DFT results

## La2NiSb in Pnma
r²SCAN+rVV10 results
formation energy: -0.91 eV per atom